GeSb₂S₄, isolated sheet | rev-vdW-DF2 (remark: doubtful) | VBM depth below vacuum: 6.19 eV
ordered W₀.₅Mo₀.₅S₂, isolated sheet, both in-plane lattice constants changed by -0.75% | HSE06@PBE | VBM depth below vacuum: 5.98 eV
TiSnS₃Se, isolated sheet, both in-plane lattice constants changed by +3% | PBE (remark: doubtful) | VBM depth below vacuum: 6.28 eV
WSe2, sheet, on the lattice of WS2 | PBE0@PBE | VBM depth below vacuum: 5.55 eV
SnZnTe₂, isolated sheet | PBE (remark: doubtful) | VBM depth below vacuum: 5.70 eV
LiCuBr₂, isolated sheet, uniaxially strained in-plane by +0.5%, normal to a shortest lattice vector | PBE (remark: doubtful: the reference from which the result counts may be unsound) | VBM depth below vacuum: 5.47 eV
Cd3ZnBr8, sheet | HSE06@PBE | VBM depth below vacuum: 7.79 eV
ordered Cd₀.₅Hg₀.₅Br₂, isolated sheet, uniaxially strained in-plane by +1.6%, normal to a shortest lattice vector | r2SCAN | VBM depth below vacuum: 7.46 eV
gallium monotelluride (GaTe), isolated sheet | LDA | VBM depth below vacuum: 5.23 eV
cadmium diiodide (CdI₂), isolated sheet, both in-plane lattice constants changed by +1.5% | HSE06@PBE | VBM depth below vacuum: 6.95 eV
ordered W₀.₅Mo₀.₅Te₂, isolated sheet, both in-plane lattice constants changed by +1.6% | PBE | VBM depth below vacuum: 4.86 eV
platinum(IV) selenide (PtSe₂), isolated sheet, uniaxial strain of +1% in the sheet plane, transverse to the shortest primitive vector, no Poisson relaxation | r2SCAN | VBM depth below vacuum: 5.97 eV